Simulation summary

Formula & Space group & Method & Result \\
\hline
AgBiVO5 & P-1 & r2SCAN meta-GGA & avg. Bader vol. (Ag) 15.9 Å³; avg. Bader vol. (Bi) 19.5 Å³; avg. Bader vol. (V) 7.7 Å³; avg. Bader vol. (O) 14.6 Å³ \\
K3CeSb2Te6 & C2/m & r²SCAN+rVV10 & effective mass of electrons along the crystallographic b axis 3.2 m_e; effective mass of electrons along the crystallographic a axis 3.3 m_e \\
cubic double perovskite Sr2ScTaO6 & - & r²SCAN shifted to the HSE06 gap & E_onset (direct absorption, α = 10/μm) 5.54 eV; direct absorption coefficient at 589 nm 0.00 per μm; limiting efficiency of a 0.5-micrometre-thick solar cell based on the direct absorption spectrum 0.0 % \\
C16H10CdCl2N10S2 & P-1 & r²SCAN+rVV10 & C24 -1.1 GPa; C25 -0.1 GPa; C26 -2.1 GPa; C34 3.2 GPa; C35 3.6 GPa; C36 6.2 GPa \\
Y5ScIr6 & Cmmm & r2SCAN meta-GGA & shortest Sc–Ir bond length 2.87 angstrom; shortest Y–Ir bond length 2.88 angstrom \\
AgAu5Al2 & Immm & r2SCAN meta-GGA & imaginary part of the interband dielectric function at 3 eV 7.6; imaginary part of the interband dielectric function at 5 eV 4.8 \\
La3Ag2Ga9 & Immm & r2SCAN meta-GGA & lightness in the CIE L*a*b* color space 82; a* (CIELAB colour) -1; CIELAB yellow-blue coordinate b* 1; C* value in CIELAB color space 2 \\
Y3MgCo8 & R3m & r2SCAN meta-GGA & μ_Mg -0.10 μB \\